Calculated properties

r²SCAN+rVV10 run on SiH2I2 adsorbed on TiN(111) terminated by a NH monolayer that continues the N sublattice, adsorbed as the whole molecule, 1.08 per square nanometre (remark: an idealized termination; at best metastable, as a reacted form is lower in r2SCAN+rVV10) finished: shortest nonbonded distance from adsorbate I to surface H = 2.97 Å, largest change in I-Si bond length on adsorption = 0.014 Å, largest change in Si-H bond length on adsorption = 0.004 Å
r²SCAN+rVV10 run on EtI adsorbed on β-Si3N4(0001) with 6.0 NH2 and 6.0 NH per nm², adsorbed as the whole molecule, 0.67 per square nanometre finished: shortest nonbonded distance from adsorbate I to surface H = 3.25 Å, largest change in I-C bond length on adsorption = 0.010 Å, largest change in C-H bond length on adsorption = 0.005 Å, largest change in C-C bond length on adsorption = -0.001 Å